First-principles data

clean β-Si₃N₄(0001) surface, Ta atom (bonded to 5 Cl, and to N of the surface) of intact adsorbed TaCl5, at a coverage of 0.67/nm² | r2SCAN ΔSCF on r2SCAN+rVV10 geometries (remark: its lab check passed, but had no case like this; the surface is metastable, as it has a lower form; partly dissociated, with a bond stretched by over 18%; its calibration, in a metal, may not carry over; less sure, as electrons probably drifted into a level that the hole pulls down; less sure for a transition metal in a compound) | Ta 4f7/2 binding energy (referenced to the vacuum level of the adsorbate-free surface, calibrated to one measured line): 32.26 eV